Computed values

With r2SCAN, we obtain for a Ca dopant on a Si site in 4H-SiC (Si_k site, net magnetic moment 1 μB when the charge is -1 and 0 μB when it is -2) (remark: from an extrapolated curve; such barriers missed their lab check, and real ones can be far lower) a classical capture barrier from the configuration-coordinate curves (hole capture at charge -2) of 1.70 eV. With HSE06, we obtain for a Li dopant on a Hf site in monoclinic HfO$_{2}$ (spin magnetic moments of 1 and 0 μB in charge states 0 and -1, respectively) (remark: such barriers missed their lab check, and real ones can be far lower) a classical capture barrier from the configuration-coordinate curves (electron capture at charge 0) of 1.27 eV. With r2SCAN, we obtain for a Si dopant on a N site in wurtzite GaN (total magnetic moment 1 μB for q = +4 and 0 μB for q = +3, metastable configuration at q = +4) (remark: it has rearranged away from the named sites; one charge is never the lowest (negative U); the same atoms are lower as another defect; an unsure charge correction; from an extrapolated curve; such barriers missed their lab check, and real ones can be far lower) a classical capture barrier from the configuration-coordinate curves (electron capture at charge +4) of 1.32 eV. Calculations on a vacancy of In in bixbyite In2O3 (Ia-3) (on the In site with 6 O neighbours at a mean 2.19 Å, net spin 3 μB at charge +2 and 2 μB at charge +1) with DD-r2SCAN (remark: the same atoms are lower as another defect; the spin is unsure; the host also self-traps holes; from an extrapolated curve; such barriers missed their lab check, and real ones can be far lower) yield a classical capture barrier from the configuration-coordinate curves (hole capture at charge +1) of 0.00 eV. With HISS, we obtain for a Se dopant on an O site in ZnGaInO$_{4}$ (P2/m, No. 10) (cation-ordered structure, O site coordinated by 1 Ga + 3 In (mean distance 2.15 Å), total magnetic moment 0 μB for q = +4 and 1 μB for q = +3) (remark: it has rearranged away from the named sites; one charge is never the lowest (negative U); an unsure charge correction; from an extrapolated curve; such barriers missed their lab check, and real ones can be far lower) a classical capture barrier from the configuration-coordinate curves (electron capture at charge +4) of 0.00 eV, a Marcus capture barrier (electron capture at charge +4) of 0.01 eV and a Marcus capture barrier (hole capture at charge +3) of 0.01 eV. Calculations on a Ga-vacancy complex in Ge-I (spin magnetic moments of 1 and 0 μB in charge states -2 and -3, respectively) with HISS (remark: from an extrapolated curve; such barriers missed their lab check, and real ones can be far lower) yield a classical capture barrier from the configuration-coordinate curves (hole capture at charge -3) of 2.32 eV. Calculations on a N substitutional in c-Si (spin magnetic moments of 0 and 1 μB in charge states +1 and 0, respectively) with DD-r2SCAN (remark: the carrier changes its orbital on the way; such barriers missed their lab check, and real ones can be far lower) yield a classical capture barrier from the configuration-coordinate curves (hole capture at charge 0) of 0.02 eV and a Marcus capture barrier (hole capture at charge 0) of 0.00 eV. With HISS, we obtain for a Mo dopant on a Zr site in baddeleyite (ZrO$_{2}$) (spin magnetic moments of 1 and 2 μB in charge states +1 and 0, respectively) (remark: such barriers missed their lab check, and real ones can be far lower) a classical capture barrier from the configuration-coordinate curves (electron capture at charge +1) of 0.87 eV and a Marcus capture barrier (electron capture at charge +1) of 0.97 eV. With r2SCAN, we obtain for a B dopant on a Si site in α-quartz SiO$_{2}$ (P3$_{2}$21, No. 154) (total magnetic moment 2 μB for q = +1 and 1 μB for q = 0, metastable configuration at q = 0) (remark: the same atoms are lower as another defect; one charge would lose its carrier to a band; from an extrapolated curve; such barriers missed their lab check, and real ones can be far lower) a classical capture barrier from the configuration-coordinate curves (hole capture at charge 0) of 0.21 eV and a Marcus capture barrier (hole capture at charge 0) of 0.22 eV. Calculations on a vacant In site in CuAu-I ordered GaInAs$_{2}$ (P$\bar{4}$m2, No. 115) (spin magnetic moments of 2 and 1 μB in charge states -1 and -2, respectively) with r2SCAN (remark: one charge would lose its carrier to a band; the carrier changes its orbital on the way; from an extrapolated curve; such barriers missed their lab check, and real ones can be far lower) yield a classical capture barrier from the configuration-coordinate curves (electron capture at charge -1) of 0.06 eV, a Marcus capture barrier (electron capture at charge -1) of 0.06 eV, a classical capture barrier from the configuration-coordinate curves (hole capture at charge -2) of 0.20 eV and a Marcus capture barrier (hole capture at charge -2) of 0.19 eV. Calculations on C on N's site in wurtzite AlN (P63mc) (net spin 0 μB at charge +5 and 1 μB at charge +4, in a metastable form at charge +4) with r2SCAN (remark: it has rearranged away from the named sites; an unsure charge correction; one charge would lose its carrier to a band; such barriers missed their lab check, and real ones can be far lower) yield a classical capture barrier from the configuration-coordinate curves (hole capture at charge +4) of 0.37 eV and a Marcus capture barrier (hole capture at charge +4) of 0.35 eV. Calculations on a vacant N site in β-Si$_{3}$N$_{4}$ (P6$_{3}$/m, No. 176) (N site type: 3 × Si at mean 1.73 Å, spin polarization 0 μB at q = +3 and 1 μB at q = +2) with HSE06 (remark: one charge is never the lowest (negative U); from an extrapolated curve; such barriers missed their lab check, and real ones can be far lower) yield a classical capture barrier from the configuration-coordinate curves (electron capture at charge +3) of 1.02 eV. With HISS, we obtain for a vacant O site in cubic Y$_{2}$O$_{3}$ (spin magnetic moments of 0 and 1 μB in charge states +2 and +1, respectively) (remark: the host also self-traps holes; such barriers missed their lab check, and real ones can be far lower) a classical capture barrier from the configuration-coordinate curves (hole capture at charge +1) of 1.69 eV and a Marcus capture barrier (hole capture at charge +1) of 1.42 eV. With HSE06, we obtain for a Pt dopant on a Hf site in ZrHfO$_{4}$ (Pc, No. 7) (total magnetic moment 1 μB for q = -1 and 0 μB for q = -2, metastable configuration at q = -1) (remark: such barriers missed their lab check, and real ones can be far lower) a classical capture barrier from the configuration-coordinate curves (electron capture at charge -1) of 0.91 eV and a Marcus capture barrier (electron capture at charge -1) of 1.20 eV. With r2SCAN, we obtain for P on O's site in MgO (Fm-3m) (net spin 2 μB at charge +1 and 1 μB at charge 0) (remark: the carrier changes its orbital on the way; from an extrapolated curve; such barriers missed their lab check, and real ones can be far lower) a classical capture barrier from the configuration-coordinate curves (electron capture at charge +1) of 2.47 eV and a classical capture barrier from the configuration-coordinate curves (hole capture at charge 0) of 0.09 eV. Calculations on a Te dopant on an O site in β-Ga$_{2}$O$_{3}$ (C2/m, No. 12) (O site type: 3 × Ga at mean 1.91 Å, spin polarization 0 μB at q = +4 and 1 μB at q = +3) with HISS (remark: the same atoms are lower as another defect; a lower electronic state was found; one charge is never the lowest (negative U); one vibration describes it poorly; an unsure charge correction; from an extrapolated curve; such barriers missed their lab check, and real ones can be far lower) yield a classical capture barrier from the configuration-coordinate curves (electron capture at charge +4) of 0.06 eV and a Marcus capture barrier (electron capture at charge +4) of 0.03 eV.